Simulation summary

Within r2SCAN, delafossite AgAlO2 (R-3m) (-1% biaxial strain in the (0001) plane) is found to have a strain-induced change in total energy of 2.991 meV atom⁻¹ and a mean biaxial stress (tension positive) of -4.138 GPa.

beta-Si3N4 (P63/m) (+3.38% shear strain between [0001] and [11-20]) was studied in r2SCAN+D4, where its strain-induced change in total energy equals 4.035 meV atom⁻¹ and its stress in shear equals 3.688 GPa.

Within DSH, Ba<sub>2</sub>Sb<sub>2</sub>O<sub>5</sub> (P2<sub>1</sub>/c) is found to have a calculated minimum direct energy gap of 3.630 eV.

Within MACE-MPA-0 (machine-learned potential), NaCu<sub>4</sub>P<sub>3</sub> (R-3m) is found to have a bulk modulus B of 66 GPa.

Within EAM (force field), Pt<sub>7</sub>Au (Fm-3m) is found to have a G<sub>VRH</sub> of 52.41 GPa, a Hill-averaged Young's modulus of 147.6 GPa, a single-crystal elastic constant C11 of 316.9 GPa, a single-crystal elastic constant C12 of 242.0 GPa, a single-crystal elastic constant C44 of 65.68 GPa and a VRH Poisson's ratio of 0.408.

tetragonal niobium tungsten ruthenium silicide (NbWRu6Si4) (I4/mmm) (+1% uniaxial strain along [001]) was studied in HSE06, where its calculated band gap equals 0.00 eV.

Li<sub>2</sub>BaSrSb<sub>2</sub> (P-3m1) was studied in PBEsol, where its formation energy per atom equals -0.98 eV/atom.

Within HSE06, WTiCN (R3m) (at 7.5 GPa) is found to have a DOS near E<sub>F</sub> (about ±0.2 eV) of 0.243 states/eV per atom and an average v<sub>F</sub> of 8.182 10⁵ m/s.